Simulation summary

HSE06 predicts that BaSrCa6Se8 in Imm2 has a theoretical density of 4.022 g/cm³, an average nearest-neighbor distance of 2.972 Å, an a-axis lattice constant of 6.113 Å, a lattice constant b of 6.115 Å, a c lattice constant of 24.24 Å and an avg. distance from Ba to its 6 NNs of 3.106 Å. r2SCAN predicts that P substituting for C (next to 3 Mo and 3 Zr) in Zr2TiMoC4 in R3m (1 in 16) (remark: doubtful: the cell, or its vacuum, may be too small for this result) has a substitution energy of -0.40 eV. mBEEF predicts that a neutral phosphorus self-interstitial in As$_3$Ga$_4$In$_2$P$_3$ in #115 (24-atom cell) has a calculated E$_{LUMO}$ − E$_{HOMO}$ of 0.000 eV. optB88-vdW predicts that the Ga$_2$LaY(110) surface in #123 (15.3 Å film) has a D(E) averaged from about 0.2 eV below to about 0.2 eV above E$_F$ of 0.588 states/eV per atom. r2SCAN predicts that the AlPd$_4$(001) surface in #198 (13.2 Å film) has a γ$_{surf}$ of 1.70 J/m2. PBEsol gives CoGeNi in #26 a D(E) averaged from about 0.4 eV below to about 0.4 eV above E$_F$ of 0.841 states/eV per atom. r2SCAN+SOC gives an yttrium atom occupying a strontium lattice site in BaCa$_3$Sr$_2$ in #123 (1 in 8) (remark: doubtful: it includes the strain energy of another functional's geometry) a substitution energy of 0.52 eV. r2SCAN predicts that a ruthenium atom occupying a cobalt lattice site in CoGeMn in #194 (1 in 12) has a D(E) averaged from about 0.4 eV below to about 0.4 eV above E$_F$ of 0.474 states/eV per atom, a spin polarisation near the Fermi level of -5.13 %, a net magnetic moment of the simulation cell (spin only) of 51.23 μB and a largest atomic spin magnetic moment of 3.675 μB.